Simulation summary

Q: What does harmonic transition-state theory on RPBE//rev-vdW-DF2 give for the step in which adsorbed CH₂CH and adsorbed O react to give adsorbed C₂H₂ and adsorbed OH on Ru(101̄1)?
A: The log10 k_fwd (s⁻¹ per site, unit coverages) at 200 °C is 3.3, the log10 k_fwd (s⁻¹ per site, unit coverages) at 300 °C is 5.0, the log10 k_fwd (s⁻¹ per site, unit coverages) at 400 °C is 6.2 and the log10 of the reverse rate coefficient in s⁻¹ per surface site at 300 °C, for unit coverages of the reacting species is 5.2.

Q: What does harmonic transition-state theory on r²SCAN+rVV10//rev-vdW-DF2 give for the surface reaction MoOCl₄_ads → MoOCl₃_ads + Cl_ads on Mo(321) with 10.8 × 10¹⁴ cm⁻² of preadsorbed H (1.11 nm² cell) (remark: the same calculation in rev-vdW-DF2 missed its lab check on clean surfaces' barriers; it may split as it lands; may be too fast, as any rise to the separated fragments isn't counted)?
A: The lg(k_fwd/s⁻¹) at 200 °C is 12.9, the lg(k_fwd/s⁻¹) at 300 °C is 12.8 and the lg(k_fwd/s⁻¹) at 400 °C is 12.8.